With HISS, we obtain for V_O near the interface of amorphous HfO<sub>2</sub> deposited on monolayer WS<sub>2</sub> (layer: amorphous HfO<sub>2</sub>, distance from interface 1: 4.2 Å, bonded atoms: 3 Hf) (remark: one site in one model; shallow levels aren't counted; a lower structure may be missing) a stable net charge for a Fermi energy anywhere between the band edges of the WS<sub>2</sub> monolayer of 2 e.